{"formula": "Ru4WTi3", "sg": "Pmmm, no. 47", "xc": "r²SCAN+SOC", "computed band gap [eV]": 0.0}
{"formula": "YGa3O6", "sg": "R3", "xc": "PET-OMAD-S (machine-learned potential)", "bulk modulus [GPa]": 172}
{"formula": "YMnIrGe2", "sg": "F222", "xc": "r²SCAN", "lattice constant a [Å]": 5.730, "lattice constant b [Å]": 5.728, "lattice constant c [Å]": 10.68, "density [g/cm³]": 9.124, "mean distance to the nearest neighbour [Å]": 2.603, "mean distance from Ir to its 4 nearest neighbours [Å]": 2.482}
{"formula": "Ta2Si", "sg": "P6_3/mmc, no. 194", "xc": "HSE", "computed band gap [eV]": 0.0, "experiment": "Ta2Si (I4/mcm): band gap = 0 eV (metallic, no gap)"}
{"formula": "Al5GaN6", "sg": "P3m1, no. 156", "case": "uniaxially strained by -3% along [0001]", "xc": "r²SCAN", "volume [Å³ per atom]": 10}
{"formula": "H4SnNI3", "sg": "R3", "xc": "sX-LDA", "volume [Å³ per atom]": 25}
{"formula": "AgSn2", "sg": "P63/mmc", "xc": "HSEsol", "volume [Å³ per atom]": 23}
{"formula": "PtCuSrGe2", "sg": "I-4m2, no. 119", "xc": "r²SCAN", "volume [Å³ per atom]": 19}